Computed values

NH₃* → NH₂* + H* on Ir(211) precovered with 1.8 CH₂CHCH₂/nm², 1.09 nm² cell
functional: RPBE//rev-vdW-DF2
remark: not checked against measurements
reaction energy for separately adsorbed reactants and products: -0.66 eV

surface reaction Ru(C₂H₅)Cl(CO)₃* + H* ⟶ RuCl(CO)₃* + C₂H₆* on the Al/Ru-terminated RuAl(110) slab
functional: optB88-vdW//rev-vdW-DF2
remark: this method puts whole depositions too far uphill; a ligand is bound by another atom than usual
reaction energy for separately adsorbed reactants and products: -0.07 eV

dissociative step H₂* → 2 H* on the Ru(10-15) slab precovered to 1.8 dmbd nm⁻², 1.69 nm² cell, dmbd: 2,3-dimethylbutadiene
functional: r2SCAN+rVV10//rev-vdW-DF2
remark: not checked against measurements; an adsorbed state may be short-lived; it may split as it lands
reaction energy for separately adsorbed reactants and products: -0.84 eV

the reaction Hf(NH)Cl3* → Hf(NH)Cl2* + Cl* on Hf/N-terminated HfN(100)
functional: r2SCAN+rVV10//rev-vdW-DF2
remark: this method puts whole depositions too far uphill
reaction energy for separately adsorbed reactants and products: 0.63 eV